{"compound": "A15 Ta3Sb", "method": "derived from Eliashberg theory (on r²SCAN's linear response, with PBEsol's spin-orbit correction)", "clean-limit depairing current density [MA/cm²]": 0.00}
{"compound": "rock-salt SnSb", "space_group": "No. 225", "method": "derived from Eliashberg theory (on r²SCAN's linear response, with PBEsol's spin-orbit correction)", "clean-limit depairing current density [MA/cm²]": 25.6}
{"compound": "ZrHf2N2", "space_group": "No. 166", "method": "derived from Eliashberg theory (on r²SCAN's linear response, with PBEsol's spin-orbit correction)", "clean-limit depairing current density [MA/cm²]": 0.46}
{"compound": "Th2CN", "space_group": "R-3m", "method": "derived from Eliashberg theory (on r²SCAN's linear response, with PBEsol's spin-orbit correction)", "clean-limit depairing current density [MA/cm²]": 127.9}